Computed values

an O vacancy with 2 N in place of 2 O beside it near the interface of Al2O3 on Al0.25Ga0.75N(0001), 0.8 Å into the amorphous Al2O3 from interface 1, the Ga face, (0001), of Al0.25Ga0.75N against Al2O3
functional: HISS
remark: one site in one model; the glass itself may hold the carrier; the same calculation in HSE06 missed its lab check
(+4/+3) charge transition level above the VBM of Al0.25Ga0.75N: 0.35 eV